DFT results

| crystal | system | functional | remark | ionisation energy (mean of both faces) [eV] | E_ea averaged over the two sides [eV] |
|---|---|---|---|---|---|
| polar o-phase (Pca21) HfO2 (100) film with 6 layers of metal ions and vacuum on both sides | polar along c, 1 × (2 N in place of 3 O) on each face of the 25 Å² cell | HSE06 on r²SCAN+rVV10 geometries | not checked against measurements; the k-mesh can miss a band edge | 7.62 | 3.14 |
| isolated slab with 8 metal-atom layers built from bulk P21/c Hf0.5Zr0.5O2 in the (-111) orientation | ordering: alternating Hf/Zr planes, surface substitution: O → 2 F, substitutions per face per cell: 4, cell area: 44 Å² | r²SCAN+rVV10 | not checked against measurements; the k-mesh can miss a band edge | 9.61 | 5.30 |